DFT results

At the r2SCAN meta-GGA level, an additional F atom in a-Ru$_{80}$P$_{20}$ (mean over cells, at the most stable site) (remark: a most stable site has a host atom moved to another place, and a lower one may have been missed; a learned potential made the glass) shows a fluorine–host closest-approach distance of 2.12 Å and a F coordination number of 4.3.